First-principles data

We ran r²SCAN on Th6PbSnC2 [Fm-3m] and found that its mean atomic volume is 26 Å³ per atom.
When MgMnNiGa [F-43m, #216] is calculated with r²SCAN, the magnetic energy difference ΔE = E_other − E_FM (lowest-energy other order) is 105 meV per magnetic atom.
When NaTl2BiF6 [Fm-3m, #225] is calculated with r2SCAN+rVV10, the magnetic moment is 0.0 μB/atom.
When Bi4SnTe7 [P-3m1, #164] is calculated with HSE06, the calculated E_gap is 0.6 eV.
We ran PBE on lithium hexafluoroantimonate(V) (LiSbF6) [R-3, #148] and found that its mean atomic volume is 15 Å³ per atom.
We ran r²SCAN on ordered Cd0.5Zn0.5Te [P-4m2, #115] and found that its mean atomic volume is 32 Å³ per atom.
We ran HSEsol on CuSe2Br [P21/c] and found that its magnetic moment is 0.0 μB/atom.
We ran r²SCAN on SiAs2S5 [C2, #5] and found that its magnetic moment is 0.0 μB/atom.
Experiment gives LiCa4B3N6 (Im-3m) a density of 2.626 g/cm³ (cubic, X-ray density). When LiCa4B3N6 [Im-3m, #229] is calculated with r²SCAN, the volumetric mass density is 2.65 g/cc, the decomposition energy (negative if stable) is -41 meV atom⁻¹ and the crystal binding energy relative to isolated atoms is 5.43 eV per atom.
We ran HSE06 on TlSO2Cl [P2_1, #4] and found that its mean atomic volume is 27 Å³ per atom.
When Y2H5Cl [R3m, #160] is calculated with r2SCAN+D4, the mean atomic volume is 12 Å³ per atom.
We ran r²SCAN on Li12LaMg16 [I-43m, #217] and found that its mean atomic volume is 22 Å³ per atom.